DFT results

formula  symmetry  method  remark  result
GeHfO$_{3}$  P2$_{1}$/m  PET-OMat-S (machine-learned potential)  -  atomic volume 14 Å3/atom
ZnAg$_{2}$SiO$_{4}$  I-42m  MACE-MPA-0 (machine-learned potential)  without LO-TO splitting  top zone-centre optical mode 798 cm⁻¹
N$_{2}$Se$_{3}$O$_{2}$  C2/c  rVV10  without LO-TO splitting  top zone-centre optical mode 843 cm⁻¹
YSc3S8  P1  DFT-PBEsol  -  atomic volume 20 Å3/atom
Ba2AgP  R3m  DFT-r2SCAN  -  CBM effective mass 0.41 m_0
V$_{2}$TiSi$_{2}$  P4/mbm  PET-MAD-S 1.6 (machine-learned potential)  -  E$_{f}$ -0.6 eV per atom
ordered In$_{0.5}$Ga$_{0.5}$Se  R3m  rVV10  -  incompressibility 29 GPa
ordered InTe$_{0.5}$Se$_{0.5}$  P4mm  DFT-HSE06  -  calculated band gap 0.0 eV